First-principles data

RPBE predicts that Ni at the Σ13 (431)[-111] STGB in fcc Cu (areal solute density 1/0.98 nm⁻²) (remark: the same calculation in r2SCAN missed its lab check) has a solute binding energy at the most stable site relative to a substitutional site in bulk Cu, negative if bound of 0.02 eV.